Computed values

When CsKPdGe2 in P-6m2, hexagonal is calculated with LDA, the formation enthalpy is -0.03 eV atom⁻¹.
We ran r²SCAN+rVV10 on Nb2Te in P4/nmm, tetragonal (remark: doubtful: it includes the strain energy of another functional's geometry) and found that its formation enthalpy is -0.34 eV atom⁻¹.